Computed values

We ran BEEF-vdW on Pb2Sn2SSe3 (Pmm2, No. 25) (ε_[010] = -0.75%, uniaxial) and found that its lowest optical phonon at the zone centre (negative if imaginary) is -90.84 cm⁻¹.

When Pb2CGe (P-4m2, No. 115) is calculated with PET-OMat-S (machine-learned potential), the lowest optical phonon at the zone centre (negative if imaginary) is 28.99 cm⁻¹.